First-principles data

r²SCAN+SOC predicts that the (1 1 0) AlZnLa surface [C2/m] (11.8 Å film) has a density of states within about 0.2 eV of the Fermi level of 0.588 states/eV per atom. HSE06 predicts that InZn3Ca4 [I4/mmm] has a density of states within about 0.2 eV of the Fermi level of 0.488 states/eV per atom.